RuIr2Ga4 (space group No. 139) | r2SCAN | electrons per atom (filled shells, Ga 4p) 2.0 | band centre from the Fermi level (filled shells, Ga 4p) -4.82 eV